gas-phase dissociative electron attachment e⁻ + YMe2(OH) → YMe(OH)⁻ + CH3
functional: PBE0-D3(BJ)//ωB97X-D3(BJ)
remark: not checked against measurements
thermochemical threshold energy at 0 K: 1.90 eV